interstitial O in the Pt(111) subsurface, 14.8 O/nm² adlayer (7 per cell), weakest-bound atom placed in its most stable position 2.15 to 4.3 Å beneath the surface, all others adsorbed
functional: rev-vdW-DF2
remark: metastable, as a structure with a displaced host atom lies lower
height of O above the clean surface's top atoms: -3.78 Å
distance from O to the nearest Pt: 2.01 Å
distance from O to the nearest other O of the layer: 5.42 Å
Bader charge of O: -0.74 e

subsurface interstitial O under the Si-terminated ZrSi2(021) surface, axes c < a < b, the most weakly bound atom of an adsorbed layer of 9.8 O atoms/nm² (6 per cell), with the others left on the surface, most stable site up to 2.58 Å deep
functional: rev-vdW-DF2
remark: metastable, as a structure with a displaced host atom lies lower
height of O above the clean surface's top atoms: -0.74 Å
distance from O to the nearest Si: 1.77 Å
distance from O to the nearest Zr: 2.15 Å
distance from O to the nearest other O of the layer: 2.60 Å
Bader charge of O: -1.55 e

transition state for diffusion of O into the Mo/Si-terminated tetragonal MoSi2(110) surface, O overlayer of areal density 5.6 nm⁻² (3 atoms per cell), most weakly held atom between its optimal sites on the surface and no more than 2.15 Å beneath it, remainder left adsorbed
functional: rev-vdW-DF2
remark: the saddle leads to a state with another adatom moved
height of O above the clean surface's top atoms: -0.17 Å
distance from O to the nearest Si: 1.75 Å
distance from O to the nearest other O of the layer: 2.43 Å
Bader charge of O: -1.39 e

subsurface interstitial O under the TiN(100) surface, the most weakly bound atom of an adsorbed layer of 9.8 O atoms/nm² (7 per cell), with the others left on the surface, most stable site 2.15 to 4.3 Å deep
functional: rev-vdW-DF2
remark: metastable, as a structure with a displaced host atom lies over 1 eV lower
height of O above the clean surface's top atoms: -3.61 Å
distance from O to the nearest N: 1.39 Å
distance from O to the nearest Ti: 1.98 Å
distance from O to the nearest other O of the layer: 6.06 Å
Bader charge of O: -0.89 e